{"compound": "F6 Lu1 Y1", "space_group": "No. 10", "system": "neutral V_F defect (next to 3 F, 2 Lu and 1 Y), 32-site supercell", "method": "PBEsol", "net spin magnetization integrated over the cell [Bohr magnetons]": 1, "largest on-site spin moment [Bohr magnetons]": 0.098}